Task: estimate the HSE06-D3//r2SCAN+rVV10 result for NMe3 adsorbed on Si(111), with one H on each top Si atom (coverage 0.87 per nm², intact) (remark: not checked against measurements).
Answer: adsorption energy (negative if bound) -0.37 eV

Q: What does r2SCAN on r2SCAN+rVV10 geometries give for a surface Hf atom (bonded to 6 O, and to Br of the adsorbate; 1.5 Å below the adsorbate-free surface's top heavy atom; one of 2 alike) beside intact adsorbed SiBr4 on hydroxylated monoclinic HfO2(-111), with 2.3 terminal OH and 2.3 bridging OH per nm² (coverage 0.76 per nm²) (remark: partly dissociated, with a bond stretched by over 18%; at best metastable, as a reacted form is lower)?
A: The Bader charge of Hf (ground state) is 2.65 e and the Bader charge of Hf (with the core hole, counting its charge) is 2.76 e.

Task: estimate the PBEsol on HSE06 geometries result for Al on La's site next to a vacancy of O in hexagonal La2O3 [P-3m1] (charge -1, spin 1/2, on the O site with 4 La at a mean 2.39 Å, about Cs symmetry, nucleus: O with 4 La at 2.33 to 2.43 Å, 2.43 Å from the atom with the most spin, mean of 2 alike).
Answer: isotropic ¹⁷O hyperfine coupling a -0.26 MHz, axial ¹⁷O hyperfine coupling b (A∥ = a + 2b) -3.04 MHz, quadrupole coupling eQVzz/h of ¹⁷O 0.90 MHz and net spin on the atom (in its Voronoi cell) 0.068 electrons

Q: What does r²SCAN give for RuSi [Pm-3m] (under a constant hydrostatic pressure of 8 GPa, in tension along [111], other stresses relaxed, stress and strain counted from the hydrostatic state) (remark: past the first instability in r2SCAN)?
A: The distance between the Ru-Si neighbours that the load stretches most (at 25% tensile strain) is 3.125 Å, the distance between the Ru-Si neighbours that the load stretches most (at 27.5% tensile strain) is 3.188 Å, the distance between the Ru-Si neighbours that the load stretches most (at 30% tensile strain) is 3.250 Å and the distance between the Ru-Si neighbours that the load stretches most (at 32.5% tensile strain) is 3.313 Å.

Q: What does PBEsol on HSE06 geometries give for Hf on Si's site next to Hf on Si's site in β-Si3N4 [P63/m] (charge -1, spin 1/2, about C1 symmetry, nucleus: Si with 4 N at 1.68 to 1.74 Å, 3.24 Å from the atom with the most spin)?
A: The net spin on the atom (in its Voronoi cell) is 0.002 electrons.

Task: estimate the r2SCAN on r2SCAN+rVV10 geometries result for one H2 molecule in MgAl<sub>2</sub>O<sub>4</sub> (amorphous) (at one cell's lowest site, centred 2.34 Å from the nearest atom of the undisturbed glass, closest contact H to O 2.23 Å) (remark: not checked against measurements; a learned potential made the glass).
Answer: solution energy (from the free gas, negative if bound) 0.04 eV

Q: What does rev-vdW-DF2 give for an ordered monolayer of the alcohol C8H18O (R-OH → RO* + ½ H2, R = octyl) on clean Rh(111) single-crystal surface (4.6 molecules per nm², 2 per cell)?
A: The number of gauche bonds in the tails is 0 per cell, the mean number of bonds to the surface is 2 per molecule and the mean bond length from the molecule's O to the surface's Rh is 2.12 Å.

Q: What does r²SCAN give for cleavage through a sheet of interstitial H in the (10-10) plane of GaN [P63mc] (wurtzite structure, 12.09 H per nm² or 2 per primitive cell of the plane, neutral cell, cut between atomic planes 1.84 Å apart, with Ga and N outermost on both sides) (remark: the guests' form in the crystal is probably only metastable)?
A: The traction (at a rigid opening of 2.2 Å) is 2.34 GPa.

Q: What does harmonic transition-state theory on RPBE//rev-vdW-DF2 give for OCFO* → CO<sub>2</sub>* + F* on Ir(100) (remark: the saddle is mainly another motion than the bond's breaking)?
A: The log10 of the forward rate constant in s⁻¹ (200 °C) is 4.3, the log10 of the forward rate constant in s⁻¹ (300 °C) is 5.9, the log10 of the forward rate constant in s⁻¹ (400 °C) is 7.0 and the log10 of the backward rate constant in s⁻¹ (300 °C, per site at unit coverages) is 10.2.

Task: estimate the r2SCAN ΔSCF on r2SCAN+rVV10 geometries result for a surface N atom (bonded to 5 Ta, and to Si of the adsorbate; 0.1 Å above the adsorbate-free surface's top heavy atom) beside intact adsorbed Si(OEt)4 on clean, distorted cubic TaN(100) surface (coverage 0.65 per nm²) (remark: its lab check passed, but had no case like this; the thin slab distorts; the surface is metastable, as it has a lower form; the slab is probably too thin, so it may be 0.4 eV off).
Answer: core-level N 1s binding energy (from the Fermi level, calibrated to one measured line) 398.17 eV, core-level N 1s binding-energy shift (relative to the substrate's own line) -0.25 eV, initial-state part of the N 1s shift (relative to the substrate's own line) -0.66 eV and final-state (screening) part of the N 1s shift (relative to the substrate's own line) 0.41 eV

Task: estimate the RPBE//r2SCAN+rVV10 result for the ligand transfer F* + Sn(acac)2 → acac* + SnF(acac), which hands acac to a top Al atom (originally bonded to 5 F) on a-AlF<sub>3</sub> (1.39 nm² cell) (remark: not checked against measurements; one site of one small amorphous model).
Answer: adsorption energy before reaction (negative if bound) -0.93 eV, reaction energy (from the separated reactants to the separated products) -0.38 eV, reaction energy (from the separated reactants to the adsorbed products, before desorption) -0.20 eV and desorption energy of the gaseous product -0.17 eV

Task: estimate the LC-ωPBE-D3(BJ)/SMD//B3LYP-D4 result for the aqueous cleavage of the Hf-O bond of Hf(OH)3-OZr(OH)3 (a cluster model of doped or mixed HfO2) by HF (3 further explicit waters, etchant at 1 mol/L, a path on which the metal first binds the new group) (remark: this method missed its lab check; includes the metal's uptake of water; the metal may hold too few waters; forms with a further bridge, which can be much lower, were left out).
Answer: Gibbs energy of the second transition state relative to the separated reactants (Hf-O breaks, 25 °C) -83.8 kJ/mol and Gibbs energy of the product complex relative to the separated reactants (25 °C) -102.8 kJ/mol

Q: What does HSE06 on r2SCAN geometries give for the 60 In atoms in a-In-Zn-O (cation ratio In:Zn = 5:1) (defect-free, quenched sample 4) (remark: such values missed their lab check, which had only other elements; a learned potential made the glass)?
A: The mean size of the quadrupole coupling C_Q of ¹¹⁵In (over all) is 198 MHz, the mean size of the quadrupole coupling C_Q of ¹¹⁵In (over the 3 bonded to 4 O) is 275 MHz, the mean size of the quadrupole coupling C_Q of ¹¹⁵In (over the 22 bonded to 5 O) is 218 MHz and the mean size of the quadrupole coupling C_Q of ¹¹⁵In (over the 35 bonded to 6 O) is 179 MHz.

Task: estimate the rev-vdW-DF2 result for an ordered monolayer of the carboxylic acid C12H24O3 (R-COOH → RCOO* + ½ H2, R = 11-hydroxyundecyl) on clean Pt(111) single-crystal surface (remark: this kind of calculation missed its lab check).
Answer: packing density with the lowest energy per molecule (out of 3.75, 4.28 and 5) 4.28 molecules/nm²

Task: estimate the RPBE at r2SCAN's lattice result for Cl on C's site next to interstitial O in 4H-SiC [P63mc] (4H polytype, charge 0, Cs symmetry).
Answer: mean distance from O to 2 Si neighbours (for the defect's O) 1.706 Å

Q: What does r2SCAN+rVV10 give for Al–Y co-doped polar o-phase HfO<sub>2</sub> (Pca2_1) with Al on 3.12% and Y on 3.12% of cation sites, compensated by vacancies on 1.56% of O sites (stress-free, one quasi-random Hf30AlYO63 cell, single domain, axis 1 the long one and 3 along the polarization as counted from fluorite) (remark: not checked against measurements)?
A: The piezoelectric constant e33 is -1.42 C/m², the piezoelectric constant e31 is -1.69 C/m², the piezoelectric constant e32 is -1.40 C/m², the piezoelectric constant e15 is -0.23 C/m² and the piezoelectric constant e24 is 0.66 C/m².

Q: What does r²SCAN give for C_Si at the coincidence interface of tetragonal MoSi<sub>2</sub>(110) with elemental Ru(0001) (substituting on the most compressed Si site, one solute atom per 1.24 nm², matched at 7:19 surface cells, rotated by 4.2°, Ru strained by 1.6% and 1.3%) (remark: not checked against measurements; an idealized interface, with no sites tried inside the Ru)?
A: The segregation energy from a substitutional site in bulk MoSi2 (negative if bound) is -0.51 eV.

Task: estimate the r²SCAN result for an In atom (bonded to 5 O; 3.27 Å from the defect) at interstitial H (charge -1; as H on metal; nearest metals Zn at 1.6 Å, In at 2.0 Å, In at 3.3 Å, In at 3.3 Å and Zn at 3.4 Å) in amorphous 5:1:6 indium-gallium-zinc oxide (remark: not checked against measurements; a learned potential made the glass; usually not the lowest form at this charge; without the cell's charged background, about 0.2 eV higher per unit of positive charge; with the core hole its sign may differ).
Answer: initial-state In 1s binding-energy shift (relative to its element's mean in the defect-free film) -0.10 eV and initial-state In 1s binding-energy shift (relative to the same atom without the defect) 0.11 eV

Q: What does r²SCAN give for an O atom (neighbours Ga at 1.90 Å (which has 4 O), Zn at 2.04 Å (4 O), Zn at 2.19 Å (4 O), In at 2.21 Å (5 O); 2.19 Å from the defect) at an O vacancy (charge 0; the missing O was bonded to 3 In and 1 Zn; nearest metals In at 2.2 Å, In at 2.3 Å, Zn at 2.4 Å, Zn at 3.2 Å and Zn at 3.2 Å) in amorphous 2:1:3 indium-gallium-zinc oxide (remark: such values missed their lab check; a learned potential made the glass; it may ionize in a larger cell; includes a lasting rearrangement of the glass)?
A: The quadrupole coupling C_Q of ¹⁷O is -2.41 MHz and the field-gradient asymmetry η is 0.81.

Task: estimate the r²SCAN result for an O atom (bonded to 2 In, 1 Ga and 1 Zn at 1.84 to 2.52 Å) in amorphous 4:1:1 indium-gallium-zinc oxide (defect-free, quenched sample 5) (remark: such values missed their lab check; a learned potential made the glass).
Answer: quadrupole coupling C_Q of ¹⁷O -3.20 MHz and field-gradient asymmetry η 0.71

Task: estimate the transition-state theory with Eckart tunneling on ωB97M-V//ωB97X-D3(BJ) result for the gas-phase reaction TaHBr<sub>4</sub> + H<sub>2</sub> → TaH<sub>2</sub>Br<sub>3</sub> + HBr (remark: this method missed its lab check on rates).
Answer: log10 of the reaction probability per collision (100 °C, high-pressure limit) -20.6, log10 of the reaction probability per collision (200 °C, high-pressure limit) -16.9, log10 of the reaction probability per collision (300 °C, high-pressure limit) -14.4 and log10 of the reaction probability per collision (400 °C, high-pressure limit) -12.7

Q: What does r2SCAN+rVV10//rev-vdW-DF2 give for SiHCl3 adsorbed on Ni-terminated δ-Ni2Si(100) (axes b < a < c) precovered with 5.7 CO per nm² (1.05 nm² cell) (remark: the same calculation in rev-vdW-DF2 missed its lab check on clean surfaces; the layer rearranges into a higher form than its reference, and a lower one may exist; it may split as it lands)?
A: The adsorption energy (negative if bound) is -0.79 eV.

Task: estimate the HSE06 on r2SCAN geometries result for Si_Ga at the perfect screw dislocation in gallium monoarsenide [F-43m] (Burgers vector 1/2⟨110⟩, line along ⟨110⟩, core structure: glide set, reconstructed with a double period, one defect per 16.0 Å of line) (remark: not checked against measurements).
Answer: most stable charge state (at the core, Fermi level at mid-gap) 0.00 e, most stable charge state (in the bulk, Fermi level at mid-gap) 1 e, transition level above the bulk valence band (+1/0, at the core) 0.65 eV and transition level above the bulk valence band (0/-1, at the core) 0.88 eV

Q: What does LC-ωPBE-D3(BJ)/SMD//B3LYP-D4 give for the aqueous cleavage of the Si-Ge bond of SiF3-Ge(SiH3)3 (a cluster model of SiGe) by F⁻ (3 further explicit waters, etchant at 1 mol/L, associative path) (remark: this method missed its lab check)?
A: The Gibbs energy of the first intermediate relative to the separated reactants (adduct, 25 °C) is -19.7 kJ/mol, the Gibbs energy of the second transition state relative to the separated reactants (Si-O forms, 25 °C) is 0.9 kJ/mol, the Gibbs energy of the second intermediate relative to the separated reactants (adduct, 25 °C) is -10.8 kJ/mol, the Gibbs energy of the third transition state relative to the separated reactants (Si-Ge breaks, 25 °C) is 20.6 kJ/mol, the Gibbs energy of the third intermediate relative to the separated reactants (with the bond broken and a new group on the center, 25 °C) is 6.0 kJ/mol and the Gibbs energy of the fourth intermediate relative to the separated reactants (with the bond broken and a new group on the center, 25 °C) is 9.1 kJ/mol.